Calculated properties

r2SCAN+rVV10 gives the reaction C3H9OSi* + H* → C3H10OSi at a full inhibitor layer of (dimethylamino)trimethylsilane (bound by SiMe3(NMe2) + H* → SiC3H9* + C2H7N; 3.1 per nm²) on hydroxylated monoclinic HfO2(-111), with 2.3 terminal OH and 2.3 bridging OH per nm² (1.31 nm² cell) a H–O separation at the saddle point for the bond that forms of 1.20 Å, a dTS(O–H) of the bond cleaved in the reaction of 1.31 Å, a dTS(O–Hf) of the bond cleaved in the reaction of 2.50 Å, a lower bound on the imaginary frequency along the reaction coordinate at the transition state of 1079 cm⁻¹ and a ΔZPE‡ of -0.14 eV.